{"compound": "lonsdaleite elemental silicon", "system": "+1% uniaxial deformation along [0001], cell otherwise fixed", "method": "LDA", "lowest optical phonon frequency at Γ (imaginary shown as negative) [cm^-1]": 99.89}
{"compound": "tetragonal Co2HfGa", "space_group": "P4/mmm", "system": "+1.5% equibiaxial strain in (001)", "method": "r²SCAN", "lowest optical phonon frequency at Γ (imaginary shown as negative) [cm^-1]": 113.1}
{"compound": "tetragonal ZnAl2SnBi4", "space_group": "I-42m", "method": "r²SCAN", "lowest optical phonon frequency at Γ (imaginary shown as negative) [cm^-1]": 37.67}
{"compound": "WTi5", "space_group": "R32", "system": "on the lattice of WAl5", "method": "EAM (force field)", "remark": "doubtful: it relaxed to a cell whose proportions differ from the given one's by over 8%", "lowest optical phonon frequency at Γ (imaginary shown as negative) [cm^-1]": 98.76}
{"compound": "tetragonal CaYSe2", "space_group": "P4/mmm", "method": "LDA", "lowest optical phonon frequency at Γ (imaginary shown as negative) [cm^-1]": 86.35}
{"compound": "tetragonal ordered In0.5Al0.25Ga0.25Te", "space_group": "I-42m", "method": "MACE-MPA-0 (machine-learned potential)", "lowest optical phonon frequency at Γ (imaginary shown as negative) [cm^-1]": 22.08}
{"compound": "monoclinic Pd3Ag2AuO6", "space_group": "P2/m", "method": "r²SCAN", "lowest optical phonon frequency at Γ (imaginary shown as negative) [cm^-1]": 81.67}
{"compound": "monoclinic ordered Ge0.875Sn0.125", "space_group": "Cm", "method": "r²SCAN", "lowest optical phonon frequency at Γ (imaginary shown as negative) [cm^-1]": 54.52}
{"compound": "cubic ZrPt2In", "space_group": "Fm-3m", "method": "PBEsol", "lowest optical phonon frequency at Γ (imaginary shown as negative) [cm^-1]": 44.44}
{"compound": "orthorhombic Sr3PbO4", "space_group": "Amm2", "method": "PBEsol", "lowest optical phonon frequency at Γ (imaginary shown as negative) [cm^-1]": -109.0}
{"compound": "tetragonal Ag2ScInS4", "space_group": "I-4", "system": "+1.2% [001]/[100] shear strain", "method": "PBEsol", "lowest optical phonon frequency at Γ (imaginary shown as negative) [cm^-1]": 31.07, "orientationally averaged electronic relative permittivity εr,∞": 7.163, "n∞ (orientational average)": 2.676}
{"compound": "orthorhombic ordered Ga0.5Al0.5BP2", "space_group": "Amm2", "system": "-2% equibiaxial strain in (001)", "method": "r²SCAN", "lowest optical phonon frequency at Γ (imaginary shown as negative) [cm^-1]": 109.0}